TaCl5 bound to hydroxylated monoclinic ZrO2(-111), areal density of bridging OH 4.5/nm², molecularly adsorbed at 0.75 per nm²; RPBE-D3//r2SCAN+rVV10 (remark: not checked against measurements; a bond of the surface opens); binding energy to the surface (negative if bound): -2.41 eV
amorphous Ga-Zn-O with Ga:Zn = 1:5, O atom (neighbours Zn at 1.97 Å (which has 4 O), Zn at 1.98 Å (4 O), Zn at 2.02 Å (4 O), Zn at 2.05 Å (4 O); 2.67 Å from the defect) at interstitial H (charge 0; as H on metal; nearest metals Zn at 1.7 Å, Zn at 1.8 Å, Zn at 3.0 Å, Zn at 3.2 Å and Zn at 3.3 Å); r²SCAN (remark: a learned potential made the glass; this form is never the stable one in HSE06); A_iso(¹⁷O): -17.9 MHz; principal value of A(¹⁷O) with the smallest magnitude: -4.5 MHz; principal ¹⁷O HFCC (middle in magnitude): -4.6 MHz; oxygen-17 principal hyperfine parameter A of largest magnitude: -44.7 MHz
reaction Ti(NH3)CpCl2* → Ti(NH2)CpCl2* + H* on N/Ti-terminated TiN(100); harmonic transition-state theory on r2SCAN+rVV10//rev-vdW-DF2 (remark: the same calculation in rev-vdW-DF2 missed its lab check on barriers); log10 kf(200 °C) in s⁻¹: 4.3; log10 kf(300 °C) in s⁻¹: 5.6; log10 kf(400 °C) in s⁻¹: 6.5; log10 of the reverse reaction rate per site in s⁻¹ at unit coverages and 300 °C: -1.6
Cd segregated at the Σ7 (321)[-111] symmetric tilt grain boundary in fcc Al, A = 1.19 nm² per solute; RPBE (remark: only its sign in r2SCAN was checked against measurements); change in Griffith work of interfacial separation per solute atom (Rice-Wang, negative if embrittling), solute kept at the site where cleavage finds it: -0.22 eV
amorphous 4:1:1 indium-gallium-zinc oxide, nearest metal to an H on metal at an O vacancy holding two H (charge 0); HSE06 ΔSCF on r2SCAN geometries (remark: not checked against measurements; a learned potential made the glass; most sites include a lasting rearrangement of the glass); In 3d ⟨ΔEb⟩ over 5 In sites (zero at the mean In binding energy of the film without defects): -0.01 eV; In 3d binding energy minus its mean value in the defect-free film (minimum over 5 In sites): -0.58 eV; highest In 3d core-level shift among 5 In sites, relative to the mean In 3d binding energy of the defect-free film: 0.34 eV; 1-sigma scatter of the In 3d core-electron binding energy shift (ΔCEBE) across 5 sites where the atom concerned is indium: 0.35 eV
Sr and Ti co-doped wurtzite GaN (4.17% and 4.17% of cation sites, respectively), cell and ions relaxed to zero stress, single Ga44Sr2Ti2N48 SQS cell; HSE (remark: not checked against measurements); static dielectric constant in the c-plane, strain-clamped: 9.89; static dielectric constant along c at fixed strain: 11.19
freestanding (111)-oriented HfO2 thin film 3 cation layers thick, cut from the ferroelectric orthorhombic Pca2_1 phase, polar along c, each face carrying 4 H2O per 45 Å² cell, with 1 H⁺ fewer on the positive face and 1 more on the negative face; one-shot HSE06 on r2SCAN+rVV10 orbitals and geometries (remark: this method missed its lab check; some molecules are loosely bound and turn easily; sensitive to the arrangement of H; the k-mesh can miss a band edge); IP (bulk VBM, P⁺ surface): 6.94 eV; ionisation energy from the bulk band edge (polarisation's negative face): 6.07 eV
SiF3(a) → SiF2(a) + F(a) on the Si-terminated (110) face of Mo5Si3; r2SCAN+rVV10//rev-vdW-DF2 (remark: not checked against measurements); energy of reaction with all species adsorbed separately: 0.30 eV
low-density amorphous InGaZnO4 (5.53 g/cm³), O atom (neighbours Zn at 2.00 Å (which has 4 O), Zn at 2.15 Å (3 O), In at 2.15 Å (5 O), In at 2.25 Å (5 O); 2.05 Å from the defect) at an O vacancy holding one H (charge -1; as H on metal; the missing O was bonded to 2 In and 1 Zn; nearest metals In at 2.0 Å, In at 2.1 Å, Zn at 2.7 Å, Zn at 3.5 Å and In at 3.6 Å); LAK on r2SCAN geometries (remark: such values missed their lab check; a learned potential made the glass; it may ionize in a larger cell; metals trap two of the electrons, and in HSE06 such forms are almost never as stable as charge +1); ¹⁷O quadrupolar coupling constant C_Q: -2.75 MHz; ηQ: 0.29
(010) YF3 surface, ligand transfer F* + BCl3 → Cl* + BFCl2, which hands Cl to a top Y atom (originally bonded to 8 F), periodic surface cell, 1.66 nm² in area; r2SCAN+rVV10; zero-point energy correction to the pre-reaction adsorption energy: 0.04 eV; reaction ZPE change, ΔZPE_rxn (separated products minus separated reactants): 0.02 eV
exchange reaction Ti(CH3)Cl3(g) + BH3(g) → TiHCl3(g) + BH2CH3(g); ωB97X-D3(BJ); reaction entropy ΔSr (298 K, 1 bar): 21.8 J/(mol K); ΔZPE of reaction: 2.9 kJ/mol
ZnO, N_O-Al_Zn complex, charge 0, Cs symmetry, local vibrational mode: the 5th highest of 9; r²SCAN (remark: may lie within the host's longitudinal optical band); fraction of the mode's kinetic energy localized on the defect's N atom: 0.77; fractional contribution to the mode's kinetic energy from the larger contributor of 2 oxygen atoms 1.81 Å from the defect's aluminum: 0.03; higher of the kinetic energy distribution (KED) fractions for the 2 zinc atoms 1.94 Å from the defect's nitrogen: 0.03; kinetic energy fraction of the mode localized on the smaller contributor of the 2 Zn neighbors at 1.94 Å from the defect N: 0.03; proportion of the vibrational mode's kinetic energy carried by an O neighbour 1.81 Å away from the Al of the defect (lesser share of 2 such neighbours): 0.02; angle between the c axis and the displacement of the defect N atom: 89 °
Cl occupying the oxygen site in amorphous 2:3:1 In-Ga-Zn oxide, O site whose first coordination shell was Ga, Ga, Zn and In at 1.88, 2.02, 2.12 and 2.22 Å, respectively; DD-PBE0 (remark: a learned potential made the glass; not checked against measurements; one site in one model); reaction energy for filling the oxygen vacancy with ½Cl2 (charge state 0 → +1, Fermi level at the CBM, negative if favorable): -1.12 eV; reaction energy for filling the oxygen vacancy with ½Cl2 (charge state +2 → +1, Fermi level at the CBM, negative if favorable): -1.47 eV
β-Si3N4, H_i-Ti_Si complex, charge +1, C1 symmetry, local vibrational mode: the 2nd highest of 4, a bend or wag of H across its bond to N; RPBE at r2SCAN's lattice; ν_harm: 1340 cm-1
a regular In-O bond near the interface of amorphous HfO2 on amorphous In2O3, 1.1 Å into the amorphous In2O3 from interface 2, total charge 0, reaction: In-O + H2 → In-H + H-O; r2SCAN+rVV10 (remark: one path at one site in one model; an end point may not be fully relaxed; not checked against measurements); energy of the initial state with respect to the neutral site plus free H2: 0.61 eV; ETS relative to neutral site + H2(g): 0.87 eV; EFS relative to neutral site + H2(g): 0.22 eV
Si(001)-(2×1) surface terminated with hydrogen except at the reaction site, band of the Ge-Cl stretch of Cl bonded to Ge (one mode per cell) at the reacting site after the step SiH2Cl2(g) → SiH2Cl* + Cl* (at neighbouring atoms of two dimers in one row (bare Ge and bare Ge)), computational cell 2.4 nm² in area; GGA-PBEsol (remark: the product may have lower forms); mean length of the bonds involved in the stretch: 2.189 Å